DFT results

We ran DFT (PBEsol) on the (10-10) surface of alpha-AlF3 (R-3c) (4.3 Å film) and found that its avg. NN distance r_NN is 1.758 Å, its height difference between the highest and lowest nuclei in the film is 4.743 Å and its minimum nearest-neighbour distance is 1.655 Å.
We ran PBE+D3(BJ) on a neutral gallium monovacancy (next to 1 As and 3 Sb) in ordered Ga₀.₆Al₀.₄As₀.₄Sb₀.₆ (Cm) (relative to the pure elements, supercell of 30 atoms) (remark: doubtful: it includes the strain energy of another functional's geometry) and found that its energy of formation is 1.90 eV.
We ran PET-MAD-S 1.6 (machine-learned potential) on ordered In₀.₅Ga₀.₅N (Pmc2₁) and found that its ΔE_f is -0.37 eV per atom.
When ordered In₀.₂₅Ga₀.₅Al₀.₂₅P (Cm) is calculated with PBE+D3(BJ) (remark: doubtful: it includes the strain energy of another functional's geometry), the ΔE_f is -0.40 eV per atom.
We ran PBE+D3(BJ) on Mo1 S3 Se3 W2 (Cm) and found that its unit cell dimension a is 16.71 Å, its cell length b is 3.217 Å, its c-axis lattice parameter is 6.500 Å, its density is 7.891 g/cm3, its avg. NN distance r_NN is 2.447 Å and its ∠(a, c) of the conventional cell is 106.4 deg.
We ran PET-OMAD-S (machine-learned potential) on ordered Zr₀.₅Ti₀.₅C (Pmmn) and found that its volume per atom is 11.3 Å³ per atom.
When the (11-20) surface of NaBiSSe (R3m) (8.2 Å film) is calculated with PBE+D3(BJ), the ionization potential (IP) is 4.79 eV.
We ran PBE+D3(BJ) on a neutral nitrogen monovacancy (next to 4 Si) in ordered Ge₀.₅Si₂.₅N₄ (R-3m) (relative to the pure elements, supercell of 28 atoms) (remark: doubtful: it includes the strain energy of another functional's geometry) and found that its energy of formation is 5.68 eV.
When a neutral silicon monovacancy (site 3 of 8) in Hf1 Si8 Ta1 Ti2 (Pm) (24 atoms/cell) is calculated with DFT (PBEsol), the average DOS within approximately ±0.4 eV of the Fermi level is 0.304 states/eV per atom.
We ran MACE-MPA-0+D3(BJ) (machine-learned potential) on Hf1 S10 Sn4 (C2/m) and found that its ΔE_f is -0.77 eV per atom.
Experimentally, the (001) surface of Al (Fm-3m) has a work function of 4.41 eV (fcc, (001) face). We ran DFT (PBEsol) on Al(001) surface (Fm-3m) (d_slab = 10.0 Å) and found that its workfunction is 4.34 eV.
When C1 Nb1(10-10) surface (P6₃/mmc) (d_slab = 16.2 Å) is calculated with DFT (PBE), the avg. NN distance r_NN is 2.212 Å, the height difference between the highest and lowest nuclei in the film is 14.77 Å and the minimum nearest-neighbour distance is 2.152 Å.
When a boron dopant on a carbon site (next to 6 Hf) in C4 Hf3 Ta1 (R-3m) (substituted fraction x = 1/16) is calculated with DFT (PBE), the unit cell dimension a is 3.263 Å, the c-axis lattice parameter is 32.03 Å, the ⟨d_NN⟩ (dopant site, 6-fold coordination) is 2.339 Å and the ΔV_atom/V_atom is 0.631 %.
We ran DFT (PBE) on a tin dopant on a niobium site in F6 K1 Nb1 (P4₂/mcm) (substituted fraction x = 1/4) and found that its calculated largest energy gap near the Fermi level is 5.341 eV and its calculated energy gap between occupied and unoccupied states is 0.000 eV.
When a neutral tungsten interstitial in ordered W₀.₅Mo₀.₅Se₁.₂₅Te₀.₇₅ (Cm) (24 atoms/cell) is calculated with DFT-LDA, the calculated energy gap between occupied and unoccupied states is 0.000 eV.
When an oxygen dopant on a boron site (site 1 of 2) in Al1 B4 Zr1 (Pmmm) (substituted fraction x = 1/16) is calculated with DFT-LDA, the average DOS within approximately ±0.4 eV of the Fermi level is 0.200 states/eV per atom.